{"formula": "Ni4NbGe3", "sg": "#6", "xc": "PET-OMat-S (machine-learned potential)", "volume [Å³ per atom]": 13.6}
{"formula": "GaAlPSb", "sg": "#160", "xc": "PBE", "remark": "doubtful", "density of states within about 0.2 eV of the Fermi level [states/eV per atom]": 0.040}